Computed values

Q: What does PBEsol ΔSCF on r2SCAN+rVV10 geometries give for an O atom (bonded to C and Ti; one of 2 alike) of intact adsorbed Ti(OMe)4 on bare Cu(111) (coverage 1.14 per nm²) (remark: its lab check passed, but had no case like this; the hole is probably overscreened in this small cell; a charge-transfer final state, so the main line may lie higher)?
A: The core-level O 1s binding energy (from the Fermi level, calibrated to one measured line) is 531.74 eV.

Q: What does rev-vdW-DF2 give for an ordered monolayer of the carboxylic acid C12H24O2 (R-COOH → RCOO* + H*, R = undecyl, H* on a surface anion) on clean AlN(10-10) (4.32 molecules/nm², 2 per cell)?
A: The number of gauche bonds in the tails is 0 per cell, the mean number of bonds to the surface is 1.5 per molecule and the mean bond length from the molecule's O to the surface's Al is 1.84 Å.

Q: What does HSE06-D3(BJ)//r2SCAN+rVV10 give for the reaction O-WCl4* + BEt3 → O-WEtCl3* + BEt2Cl (ligand swap with a co-reactant; following O-H* + WCl5 → O-WCl4* + HCl; the grafted W is bonded to one O and one OH of the surface) on α-cristobalite SiO2(101) with 4.9 Q3 silanols (single Si-OH) per nm² (periodic surface cell, 1.63 nm²) (remark: not checked against measurements; the reference surface relaxed to a lower form)?
A: The activation barrier (from the adsorbed state) is 1.04 eV, the transition-state energy (relative to the separated reactants) is 0.38 eV, the reverse barrier (from the adsorbed products) is 0.71 eV and the overall barrier (largest rise from any state to a later one, desorption included) is 1.04 eV.

Task: estimate the rev-vdW-DF2 result for the reaction Al(C2H5)3* → Al(C2H5)2* + C2H5* on Al-terminated Al3Ta(110) precovered with 7.2 Cl per nm² (1.4 nm² cell) (remark: this method missed its lab check on clean surfaces' barriers; the surface itself rearranges; the layer rearranges into a lower form than its reference; the barrier may be far too high, as the path may not begin at the reactant's lowest pose; counts from the reactant's rearranged layer; the top may be too high, as its layer is in a higher form than the reactant's; may include a further rebuilding of the surface).
Answer: activation barrier from the adsorbed reactant 0.63 eV